Task: estimate the r2SCAN-D4/SMD//B3LYP-D4 result for the aqueous cleavage of the Si-N bond of Si(NH2)3-N(SiH3)2 (a cluster model of silicon nitride) by H3PO4 (3 further explicit waters, etchant at 1 mol/L, an alternative to the lowest path found, associative path) (remark: this method missed its lab check; rough, as a constrained structure stands in for a saddle; ωB97M-V's Si-N barriers are far below those from measured etch rates).
Answer: Gibbs energy of activation at 25 °C taken as the largest increase from the reactants or any preceding minimum 59.7 kJ/mol